With DFT (r2SCAN), we obtain for 4H-SiC (space group P6₃mc) in which N replaces 2.08% of the Si atoms (1.0×10²¹ cm⁻³) (periodic array of neutral dopants, site beside 4 C (hexagonal), at the undoped r2SCAN lattice, lowest competing form, moved to the site beside 4 C (quasi-cubic), site symmetry m) (remark: not checked against measurements) a total-energy difference from the preferred dopant configuration with site point group 3m of -0.03 eV, a mean NN distance d_NN of N of 1.800 Å, a shortest bond length around N of 1.595 Å, a longest bond length around N of 2.415 Å, an off-site displacement of the nitrogen atom of 0.32 Å and a total magnetization per dopant atom of 1 μB.